Computed values

vdW-DF2 gives Ba3Mg2Cu2Bi4 (space group P-3m1) (-1% equibiaxial strain in (0001)) an energy difference ΔE with respect to the unstrained lattice of 1.765 meV per atom and an average in-plane normal stress (+ tensile, − compressive) of -0.750 GPa.

Stillinger-Weber (force field) predicts that Cd3ZnS3Te (space group P3m1) (+2% uniaxial strain along [11-20], other dimensions held) has an energy difference ΔE with respect to the unstrained lattice of 3.612 meV per atom and an axial stress under uniaxial loading (tensile positive) of 2.215 GPa.

DFT (PBEsol) gives CdHg3Mg4S2Se6 (space group Cm) (+2% [010] uniaxial strain) an energy difference ΔE with respect to the unstrained lattice of 1.313 meV per atom and an axial stress under uniaxial loading (tensile positive) of 0.802 GPa.

hybrid DFT (HSE06) gives NbCr3Al2C2 (space group P3m1) (-3% equibiaxial strain in (0001)) an energy difference ΔE with respect to the unstrained lattice of 28.28 meV per atom and an average in-plane normal stress (+ tensile, − compressive) of -13.52 GPa.